Computed values

Within PBEsol ΔSCF on r2SCAN geometries, a Mo atom (bonded to 1 O at 2.21 Å, 9 Mo at 2.59 to 3.25 Å and 1 Al at 2.75 Å; bonded to the added Al; in the electrode's outer plane) at Al on Mo's site (1.0 Å outside the electrode's outer plane) in a stack of amorphous Al2O3 sandwiched between Mo(110) electrodes with 6.2 additional O atoms/nm² (remark: atoms' shifts narrowly missed their lab check; one small model of the interface; the stack has a lower, rebuilt form) is found to have a Mo 3d core-level shift relative to the same atom in the defect-free structure of -0.24 eV, a Mo 3d binding-energy shift excluding final-state screening, vs. the same atom with no defect of -0.21 eV and a screening part of the defect-induced Mo 3d core-level shift (same atom, with vs. without the defect) of -0.03 eV.
the aqueous cleavage of the Si-Ge bond of Si(OH)3-Ge(SiH3)3 (a cluster model of SiGe) by OH⁻ (3 further explicit waters, etchant at 1 mol/L, associative path) was studied in ωB97M-V/SMD//B3LYP-D4 (remark: this method missed its lab check; ωB97M-V's barriers for Ge and SiGe are far above those from measured etch rates), where its ΔG‡ at 25 °C (maximum rise in G from the reactants or any prior minimum) equals 56.5 kJ/mol, its log10 of the Eyring rate constant per bond (s⁻¹) at 25 °C and 1 M etchant equals 2.9 and its per-bond log_10(k_TST/L mol⁻¹ s⁻¹) at 25 °C in the dilute limit equals 6.4.
Within r2SCAN+rVV10, the band of the antisymmetric deformation of CH3 bonded to C (6 modes per cell) at the reacting site after the step O-H* + Hf(OEt)4 → O-Hf(OEt)3* + EtOH on α-cristobalite SiO2(101) with 4.9 single silanols per nm² (1.6 nm² cell) (remark: such values missed their lab check in r2SCAN+rVV10; the product may have lower forms) is found to have a ν̃_harm of the band's lowest-wavenumber component of 1465 cm-1 and a highest harmonic normal-mode frequency within the band of 1481 cm-1.
a short-circuited Mo(110)/ZrO2(001)/Mo(110) capacitor with a polar Pca2_1 film (8 cation planes thick, bcc Mo strained to fit the film, abrupt single-domain model, polarization counted from cubic fluorite, with 1/2 H added for each outermost cation at its top interface, polarized toward the top interface, at the interface that the polarization points toward) was studied in r2SCAN+rVV10 (remark: not checked against measurements; the film reconstructed here), where its interlayer spacing between the last cation layer of the film and the first electrode layer equals 2.60 Å, its buckling of the interfacial electrode plane equals 0.28 Å, its net Bader charge on the half of the electrode adjacent to the interface equals 1.80 e/nm², its average Bader charge of the film's outermost H atoms equals -0.50 e, its average Bader charge of the film's outermost O atoms equals -1.27 e and its largest outward offset of the film's H from its terminal cation layer equals 1.36 Å.
Within a mean-field microkinetic model on r2SCAN+rVV10//rev-vdW-DF2 (worse than guessing on published processes), thermal atomic layer deposition of TiSi2 on the Si-terminated (021) surface of C49-phase TiSi2 (lattice parameters a < c < b) using TiF4 followed by Si3H8 (doses: 10 Pa for 2 s then 100 Pa for 10 s, with 5 s purges) (remark: this model missed its lab check; some by-products' volatility is assumed; no growth of TiSi2; that may be false, as this functional puts deposition too far uphill) is found to have a net number of Si atoms deposited per unit area per cycle at 100 °C of 0.00 atoms/nm², a net number of Ti atoms deposited per unit area per cycle at 100 °C of 0.00 atoms/nm², a net number of Si atoms deposited per unit area per cycle at 200 °C of 0.099 atoms/nm² and a net number of Ti atoms deposited per unit area per cycle at 200 °C of 0.050 atoms/nm².
Within DFT-HSE06, fluorine at an interstitial site in stibnite Sb2S3 is found to have a shortest F–Sb separation, defect charge +1 of 1.97 Å and a shortest F–Sb separation, defect charge -1 of 2.43 Å.
An In atom (neighbours O at 2.07, 2.14, 2.15, 2.19 and 2.34 Å; nearest metal In at 3.29 Å; 2.66 Å from the defect) at an O vacancy (charge +2; the missing O was bonded to 4 In; nearest metals In at 2.2 Å, In at 2.6 Å, In at 2.7 Å, In at 3.1 Å and In at 3.6 Å) in amorphous In-Ga-Zn oxide (In:Ga:Zn = 3:1:1) was studied in r2SCAN ΔSCF (remark: not checked against measurements; a learned potential made the glass; without the cell's charged background, about 0.2 eV higher per unit of positive charge), where its ΔBE(In 3d) relative to the In mean in the defect-free film equals 0.42 eV.
Within RPBE//r2SCAN+rVV10, the reaction Sb(CH3)3(g) → Sb(CH3)2* + CH3* (dissociative adsorption; Sb(CH3)2 goes to the P atom and CH3 to the Ga atom) at the two atoms of one dimer (bare Ga and bare P) on clean mixed-dimer GaP(001)-2×4 (2.36 nm² supercell) (remark: not checked against measurements) is found to have an energy of adsorption of the unreacted species (exothermic taken as negative) of -0.39 eV and an E_rxn of the product vs. separated reactants of -0.31 eV.
Within RPBE//r2SCAN+rVV10, the etch step (*Ge)2(*GeH)Ge(SH) + HF(g) + HF(g) → (*Ge)(*GeH)GeF(SH) + *GeH + HF(g) (HF breaking the Ge-Ge back bond, with a second HF as the proton's relay) on SH/H-terminated Ge(100)-(2×1), one SH and one H per dimer, with the SH groups all on one side of the row (one Ge atom whose starting neighbours are S at 2.26, Ge at 2.45, Ge at 2.46 and Ge at 2.50 Å, A = 1.28 nm²) (remark: r2SCAN+rVV10 missed its lab check on barriers) is found to have an activation energy from the adsorbed state of 1.62 eV, an apparent activation barrier relative to the separated reactants of 1.39 eV and an Ea,rev (from the adsorbed products) of 0.63 eV.
SiH3CH3* → SiH2CH3* + H* on I-precovered, Si-terminated Mo3Si(110) (5.9 I/nm²) (surface cell area 1.35 nm²) was studied in RPBE//rev-vdW-DF2 (remark: the layer rearranges into a higher form than its reference, and a lower one may exist; getting through the layer probably has a higher barrier; the reactant is unbound in this method, so this means little), where its reaction barrier measured from the adsorbed reactant equals 1.16 eV.
Within PBEsol with a finer k-mesh on r2SCAN+rVV10 geometries, a short-circuited W(110)/Hf0.5Zr0.5O2(001)/W(110) capacitor with a polar Pca2_1 film (8 cation planes thick, ordered alloy, bcc W strained to fit the film, abrupt single-domain model, polarization counted from cubic fluorite, with Mg in place of all the outermost cations and 1 O removed for each outermost cation at its top interface, at the top electrode) (remark: the same calculation in r2SCAN+rVV10 missed its lab check; includes any change in the interface's bonding) is found to have a ΔφBn on switching P from pointing toward the electrode to pointing away from it of 0.30 eV.
B at the Σ19 (331)[1-10] symmetric tilt grain boundary in fcc Cu (interstitial, 3.59 solute atoms per nm²) was studied in r2SCAN + Landauer transport (remark: this method missed its lab check on pure metals' clean boundaries; may not be converged), where its RA_doped − RA_clean equals 0.042 fΩ m², its specific resistance equals 0.296 fΩ m², its electron reflection coefficient R (mean) equals 25.5 % and its ballistic Landauer conductance per unit area equals 0.8615 ×10¹⁵ S/m².
Within DFT-r2SCAN, an O atom (bonded to 1 In and 2 Ga; 2.94 Å from the defect) at an O vacancy holding two H (charge +2; as one H on metal and a hydroxyl; the missing O was bonded to 1 Ga and 2 Zn; nearest metals Ga at 1.9 Å, Zn at 2.0 Å, Zn at 2.5 Å, Ga at 3.3 Å and Zn at 3.4 Å) in amorphous phase of In-Ga-Zn-O with 1:1:2 cation stoichiometry (remark: such values missed their lab check; a learned potential made the glass) is found to have a ¹⁷O NMR quadrupolar coupling parameter C_Q of 6.14 MHz and an asymmetry parameter η of the electric field gradient tensor of 0.06.
Within r2SCAN+rVV10, a polar Pca2_1 ZrO2(001) slab between the Ti faces of two TiN(111) electrodes shorted together (8 cation planes thick, rock-salt TiN strained to fit the film, abrupt single-domain model, polarization counted from cubic fluorite, with 1 O removed for each outermost cation at its top interface, polarized toward the top interface) (remark: not checked against measurements; a band edge is near the Fermi level in r2SCAN+rVV10, so carriers may spill into the film; the film became distorted at an interface) is found to have a normal component of the zero-field polarization for the geometry of the film's central layers, measured from centrosymmetric cubic fluorite of 44.6 μC/cm2 and a D at the film center of 42.7 μC/cm2.
Within DFT-r2SCAN, amorphous Ni50Ta50 with one added K atom (inserted into the largest voids, then relaxed, average over sites) (remark: this method missed its lab check; a learned potential made the glass; single hops understate the barrier to diffusion) is found to have a lowest hopping barrier (single jump) of 1.32 eV.
Ta on In's site in zinc-blende InP [F-43m] (net spin 0 μB at charge +2 and 1 μB at charge +1) was studied in HISS (remark: from an extrapolated curve; such barriers missed their lab check, and real ones can be far lower), where its ΔEb for electron capture, q = +2 (classical, from potential energy curves along the configuration coordinate) equals 1.38 eV.
lithium and phosphorus co-doped AlN, hexagonal BN-like polymorph with planarity enforced, 12.5% and 12.5% of cation sites respectively (zero stress, one Al36Li6P6N48 special quasirandom structure (SQS)) was studied in DFT-r2SCAN (remark: not checked against measurements), where its energy difference from the wurtzite phase, E − E_wurtzite equals 176.0 meV per formula unit.
the polar Pca2₁ phase of HfO2 with 6.25 cat.% Ca and 6.25 cat.% W (0 GPa, one Hf28Ca2W2O64 quasirandom supercell, spatially uniform +P to −P switching, tetragonal pathway) was studied in r2SCAN+rVV10 (remark: not checked against measurements), where its polarization reversal barrier equals 48.8 meV per formula unit, its reaction energy of polarization switching, E_final − E_initial, without dopant rearrangement equals -9.0 meV per formula unit and its spontaneous polarisation along c, taken as half the switched charge equals 53.3 μC/cm2.
Within HSE06 on r2SCAN geometries, a Ga atom (bonded to 5 O at 1.82 to 2.32 Å) in amorphous indium-gallium oxide (1:1 In:Ga) (pristine structure from quench run 8) (remark: such values missed their lab check; a learned potential made the glass) is found to have a C_Q (e²qQ/h) of ⁷¹Ga of 20.6 MHz.
Within HSE06 ΔSCF on r2SCAN+rVV10 geometries, a Cl atom (in C10H10ClHf; bonded to Hf; accepting an H bond from O) of reacted HfCp2Cl2 (split into C10H10ClHf (on O) and Cl (on Zr)) on hydroxylated (-111) surface of monoclinic ZrO2 with 4.5 bridging OH groups per nm² (adsorbed at an areal density of 0.75/nm²) (remark: not checked against measurements; other products may be lower) is found to have a core-level Cl 2p3/2 binding-energy shift (relative to Cl bonded to Hf in gaseous HfCp2Cl2) of -0.45 eV.
The complex formed by silicon replacing lanthanum and hafnium replacing lanthanum in hexagonal La2O3 (charge state +2, 4-coordinated O site, C1 but close to Cs symmetry) was studied in RPBE at r2SCAN's lattice, where its mean Si–O distance (defect Si to 4 O neighbours) equals 1.672 Å.
the polar Pca2₁ phase of ZrO2 with 6.25 cat.% Ge and 6.25 cat.% Ti (zero stress, one Zr28Ge2Ti2O64 special quasirandom structure (SQS)) was studied in r2SCAN+rVV10 (remark: the polar phase is strongly distorted), where its CN_eff(Ge) equals 5.0, its average first-shell bond length of Ge equals 1.876 Å, its CN_eff(Zr) equals 6.3, its average first-shell bond length of Zr equals 2.127 Å, its CN_eff(Ti) equals 5.2 and its average first-shell bond length of Ti equals 1.951 Å.
Mo on Zn's site in Zn2SnO4 [P4122] (on the 4a site with 6 O neighbours at a mean 2.13 Å) was studied in DD-RSH-CAM, where its shortest Mo–O separation, defect charge +4 equals 1.77 Å, its displacement of Mo from the lattice site in charge state +4 equals 0.14 Å, its shortest Mo–O separation, defect charge +3 equals 1.89 Å, its displacement of Mo from the lattice site in charge state +3 equals 0.03 Å, its shortest Mo–O separation, defect charge +2 equals 1.99 Å and its displacement of Mo from the lattice site in charge state +2 equals 0.04 Å.
Within PBEsol on HSE06 geometries, the complex formed by nickel at an interstitial site and substitutional selenium in diamond cubic Si (charge +1, spin 1/2, about Cs symmetry, nucleus: Si with 4 Si at 2.35 to 2.36 Å, 9.17 Å from the atom with the most spin) (remark: probably depends on the cell's size) is found to have a Voronoi spin population of the atom of 0.011 electrons.